Formula & Symmetry & Case & Functional & Remark & Result \\
\hline
Fe$_{4}$Ir$_{3}$ & I4/mmm & - & GAM & - & magnetic moment per atom 1.93 μB per atom \\
TlSe-type InGaTe2 & I4/mcm & Ta substituting for In, 1 in 8 & PBEsol & doubtful: the cell's symmetry or starting geometry may have kept it from a lower structure & energy of substitution 2.91 eV \\
Al$_{4}$GaSc$_{3}$N$_{8}$ & Cm & neutral vacant nitrogen site (Va$_{\mathrm{N}}$) (site 2 of 8), 32 atoms per supercell & r2SCAN & doubtful & net μ$_{spin}$ per cell 0.500 μ_B; highest spin moment of any atom 0.053 μ_B \\
Cu2ZrF8 & I422 & (101) surface, 14.1 Å film & HSE06 & doubtful: two programs disagree under PBEsol & calculated band gap 4.81 eV \\
ordered In$_{0.5}$Ga$_{0.5}$N & Pm & lead-for-indium substitution (Pb$_{\mathrm{In}}$) (site 2 of 3), substitution level 1/6 & r2SCAN & - & energy of substitution 2.36 eV \\
NiZrHf$_{2}$ & P4/mmm & (110) face, 6.7 Å slab & HSE06 & - & electron work function 3.76 eV \\
HfSe4 & P4/mcc & - & r²SCAN-L & - & volume 24.9 A^3/atom \\
Cu7Au & P-6m2 & - & r2SCAN & - & volume 12.4 A^3/atom \\
AlZn$_{2}$Ag$_{4}$ & Cmmm & neutral vacant aluminum site (Va$_{\mathrm{Al}}$), 28-atom supercell, elemental reference states & PET-OMat-S (machine-learned potential) & doubtful & ΔE$_{f}$ 0.99 eV \\
NaAgN2O4 & Fdd2 & - & HSE06 & - & calculated lowest direct bandgap 3.839 eV \\
Ca$_{4}$BaTeSe$_{4}$ & C2/m & - & HSE06 & - & volume 29.4 A^3/atom \\
Rh$_{2}$LaP$_{2}$ & P4/nmm & - & SevenNet-l3i5 (machine-learned potential) & - & volume 17.2 A^3/atom \\